Calculated properties

With transition-state theory on rev-vdW-DF2//r2SCAN+rVV10 (no better than guessing on published processes), we obtain for the initial uptake of bis(ethylcyclopentadienyl)ruthenium after the inhibitor (dimethylamino)trimethylsilane (100 Pa; a layer with a one-molecule gap in each cell wherever it stays) on bare Ru(0001) versus amorphous SiO2 with 4.1 OH per nm² (precursor at 10 Pa) (remark: this method missed its lab check on sticking probabilities; first steps on ideal surfaces, not a film's selectivity; one patch of a glass that a learned potential made; the slab has a lower form; this approach missed its lab check on selectivity; uptake on Ru(0001) may be too high; uptake on SiO2 may be too high) an orders of magnitude by which uptake on Ru(0001) is faster than on SiO2 at 150 °C of 30.4 and an orders of magnitude by which uptake on Ru(0001) is faster than on SiO2 at 250 °C of 26.0.
With r2SCAN+rVV10//rev-vdW-DF2, we obtain for dissociation of adsorbed CH2N into CH2* and N* on Si-terminated CoSi2(111) (remark: not checked against measurements; the surface itself rearranges) a reaction energy for separately adsorbed reactants and products of 0.61 eV.
Calculations on interstitial gold in zinc-blende InP (dopant-favourable growth limit, μ_Au − μ_Au(elemental) = -0.04 eV) with r2SCAN+rVV10 with HSE06 band edges + a hydrogenic model with r2SCAN's band mass (remark: a lower state may be missing; not checked against measurements) yield an E_f(q = 0, E_F = E_VBM) of 2.51 eV.
Calculations on C in place of O in the a-HfO2 stack between TaN(001) electrodes (2.1 angstrom from the electrode's outer atomic plane at interface no. 1, bonding partners 3 Hf and 1 Ta, 8.0×10¹³ per square centimetre) with LAK (remark: one site in one model; not checked against measurements) yield a formation energy for an electron chemical potential equal to the electrode Fermi level, using graphite and gas-phase O2 molecules as references of 5.17 eV.
Calculations on an In atom (bonded to 5 O; 2.81 Å from the defect) at interstitial H (charge -1; as H on metal; nearest metals In at 1.9 Å, In at 1.9 Å, In at 2.5 Å, In at 2.8 Å and Zn at 3.3 Å) in In-Ga-Zn oxide (amorphous, 5:1:3 metal atomic ratio) with HSE06 on r2SCAN geometries (remark: such values missed their lab check, which had only other elements; a learned potential made the glass; usually not the lowest form at this charge; the sign means little, as η is near 1) yield a C_Q (e²qQ/h) of ¹¹⁵In of -150 MHz.
With ωB97X-D3(BJ), we obtain for gaseous TiCl2(OH)2⁺ (doublet, cation of: dichlorodihydroxotitanium) a net Hirshfeld charge on the Ti atom of 0.76 e, a Hirshfeld atomic charge of each Cl of 0.13 e, a Hirshfeld group charge of each hydroxido ligand of -0.01 e, an unpaired spin population on titanium from Hirshfeld analysis of -0.01, a Hirshfeld atomic spin population of each Cl of 0.50 and a spin population of each hydroxido ligand (Hirshfeld) of 0.00.
With r2SCAN+rVV10, we obtain for one HCl molecule in hydrogenated amorphous Si network (H12Si108) in which 10% of the atoms are H (lowest-energy solute site in one amorphous cell, centred 2.78 Å from the nearest atom of the solute-free host, minimum solute–host separation r(H–Si) = 2.07 Å) (remark: not checked against measurements; a learned potential made the glass; for the intact gas, which may also react with the glass) an insertion energy (from the gas phase, negative when bound) of 0.33 eV and a ZPE correction to the solution energy of 0.00 eV.
Calculations on the reaction HI* + O* → OH* + I* on Ru(0001) with harmonic transition-state theory on optB88-vdW//rev-vdW-DF2 (remark: the same calculation in rev-vdW-DF2 missed its lab check on barriers) yield a log10 of the forward rate coefficient in s⁻¹ per surface site at 200 °C, for unit coverages of the reactants of 12.2, a log10 of the forward rate coefficient in s⁻¹ per surface site at 300 °C, for unit coverages of the reactants of 12.2, a log10 of the forward rate coefficient in s⁻¹ per surface site at 400 °C, for unit coverages of the reactants of 12.2 and a 300 °C reverse rate constant per site at unit coverages, log10(k/s⁻¹) of -0.5.